Calculated properties

[r2SCAN shifted to the HSE06 gap] GaInNa2F6 (R3): refractive index at long wavelengths = 1.59, electronic permittivity = 2.52, refractive index at 589 nm = 1.62, birefringence at long wavelengths = 0.010, birefringence at 589 nm = 0.019, Abbe number = 22
[r2SCAN meta-GGA] Ca2Rh3P2 (C2/m): formation energy = -0.92 eV per atom
[r2SCAN meta-GGA] PbCuScS3 (Cmcm): theoretical least direct gap with spin-orbit coupling = 1.56 eV
[r2SCAN+rVV10] C2HN3PbS (Pbca): elastic constant (C11) = 21.4 GPa, elastic constant (C12) = 5.7 GPa, elastic constant (C13) = 19.2 GPa, elastic constant (C22) = 61.0 GPa, elastic constant (C23) = 12.0 GPa, elastic constant (C33) = 31.3 GPa
[r2SCAN meta-GGA] Ga3RuEr (Pm-3m): elastic constant (C11) = 184 GPa, elastic constant (C12) = 95.5 GPa, elastic constant (C44) = 86.5 GPa
[r2SCAN+rVV10] NpCe3Rb3S8 (R-3m): distance to the next valence band of its spin = 0.00 eV, distance to the valence top of the other spin = 2.02 eV
[r2SCAN meta-GGA] RuCoLaSi2 (I-4m2): elastic constant (C11) = 264 GPa, elastic constant (C12) = 101 GPa, elastic constant (C13) = 77.1 GPa, elastic constant (C33) = 139 GPa, elastic constant (C44) = 93.6 GPa, elastic constant (C66) = 112 GPa
[r2SCAN meta-GGA] Li6NaSbO6 (R-3m): distance to the next valence band = 0.37 eV